DFT results

rSCAN gives the N_O defect (site 5 of 6) in W₃MoO₁₂ (space group P4mm) (8.33% N) a total spin magnetic moment of the cell of 1 Bohr magnetons and a largest on-site spin moment of 0.447 Bohr magnetons.
r2SCAN predicts that the Al_Ge defect (site 5 of 5) in SiGe₅N₈ (space group Pm) (1 in 10) has a total spin magnetic moment of the cell of 0.998 Bohr magnetons and a largest on-site spin moment of 0.270 Bohr magnetons.
vdW-DF-C09 gives the Si_N defect (next to 3 Al and 1 In) in InAlN₂ (space group P3m1) (1 in 18) a total spin magnetic moment of the cell of 1 Bohr magnetons and a largest on-site spin moment of 0.398 Bohr magnetons.
r2SCAN predicts that the Fe_In defect (next to 2 As, 1 P and 1 Sb) in In₆SbAs₂P₃ (space group P31m) (1 in 18) has a total spin magnetic moment of the cell of 5 Bohr magnetons and a largest on-site spin moment of 3.452 Bohr magnetons.
LDA gives the neutral Va_N defect in a sheet of InB₂N₃ (24-atom cell) a total spin magnetic moment of the cell of 1 Bohr magnetons and a largest on-site spin moment of 0.194 Bohr magnetons.
PBE predicts that Pb substituting for Al in ScAlO3 (space group R3c) (12.5% Pb) has a total spin magnetic moment of the cell of 0.999 Bohr magnetons and a largest on-site spin moment of 0.266 Bohr magnetons.
PBE+D3 gives Si substituting for As in Ga4P3As (space group R-3m) (1 in 4) (remark: doubtful) a total spin magnetic moment of the cell of 0.001 Bohr magnetons and a largest on-site spin moment of 0.000 Bohr magnetons.
LDA predicts that the Si_Ga defect in a sheet of GaTeCl (1 in 12) has a total spin magnetic moment of the cell of 1 Bohr magnetons and a largest on-site spin moment of 0.125 Bohr magnetons.